When a neutral Cu-site vacancy in alpha-AgCuPO₄ (28 atoms/cell) is calculated with r²SCAN, the calculated gap between filled and empty levels is 0.081 eV. We ran MACE-MPA-0 (machine-learned potential) on Ti₂CO in R3̄m, #166 and found that its lowest optical phonon at the zone centre (negative if imaginary) is 184.6 cm⁻¹.